amorphous Bi2O3-Nb2O5 (42 mol% Nb2O5, balance Bi2O3) by r2SCAN+rVV10 (remark: a learned potential made the glass) => harmonic specific heat at 500 K 0.347 kJ/(kg K), harmonic specific heat at 600 K 0.357 kJ/(kg K)